monoclinic Sm$_{4}$Mg$_{14}$Ni$_{3}$Cd$_{3}$ [Pm, no. 6] by a learned potential, on a structure that the potential relaxed and DFT didn't -> MLIP-relaxed volume (no DFT relaxation) 22.25 A^3/atom
monoclinic Na$_{2}$AgLuCl$_{6}$ [P2$_{1}$/c, no. 14] by r2SCAN -> cell volume per atom 24.2 A^3/atom
trigonal SnNb$_{3}$S$_{6}$ [P-3m1, no. 164] by r2SCAN -> D$_{calc}$ 4.70 g/cm^3, energy relative to competing phases 75 meV/atom, E$_{coh}$ 5.13 eV/atom, total density of states (TDOS) at E$_{F}$ 0.54 per eV per atom [measured: SnNb3S6 (hexagonal, Sn-intercalated NbS2): density = 4.707 g/cm³ (calculated from X-ray cell)]
K2FeSiO4 [I-4] by r2SCAN+rVV10 -> D$_{calc}$ 3.19 g/cm^3, energy relative to competing phases 67 meV/atom, E$_{coh}$ 5.10 eV/atom